Calculated properties

Task: estimate the r2SCAN+rVV10 result for a neutral S vacancy defect (Vac_S) (site 2 of 7) in Mo3ReS7Te (Pm) (24-atom host supercell).
Answer: mean outward shift of the defect site's first shell of neighbours -0.028 Å and largest shift of a host atom 0.054 Å

Task: estimate the r²SCAN result for a neutral Nb vacancy defect (Vac_Nb) in HfNbO4 (P-42_1m) (24-atom host supercell).
Answer: mean outward shift of the defect site's first shell of neighbours 0.181 Å and largest shift of a host atom 0.309 Å

Task: estimate the r²SCAN result for neutral Cu on the Li site (Cu_Li) in Li2Cu2TeO6 (C2/m) (33-atom host supercell).
Answer: mean outward shift of the defect site's first shell of neighbours -0.015 Å and largest shift of a host atom 0.071 Å

Task: estimate the r²SCAN result for a neutral Si vacancy defect (Vac_Si) (next to 1 Ge, 2 Si and 1 Sn) in Si4GeSn3 (Cmm2) (32-atom host supercell).
Answer: mean outward shift of the defect site's first shell of neighbours -0.453 Å and largest shift of a host atom 2.042 Å

Task: estimate the r2SCAN+rVV10 result for neutral Mo on the Te site (Mo_Te) (site 3 of 3) in Mo2STe3 (P-6m2) (36-atom host supercell).
Answer: mean outward shift of the defect site's first shell of neighbours -0.169 Å and largest shift of a host atom 0.169 Å

Q: What does r²SCAN give for a neutral Ta vacancy defect (Va_Ta) (site 1 of 5) in Ta5W2VC8 (Cm) (48-atom host supercell)?
A: The mean outward shift of the defect site's first shell of neighbours is 0.047 Å and the largest shift of a host atom is 0.318 Å.

Q: What does r²SCAN give for a neutral Sn vacancy defect (Vac_Sn) (site 2 of 2) in β-LiSn (24-atom host supercell)?
A: The mean outward shift of the defect site's first shell of neighbours is -0.019 Å and the largest shift of a host atom is 0.145 Å.

Task: estimate the r²SCAN result for a neutral Ag-on-Cr antisite in Ag2CrO2 (P-3m1) (35-atom cell).
Answer: mean outward shift of the defect site's first shell of neighbours 0.210 Å and largest shift of a host atom 0.218 Å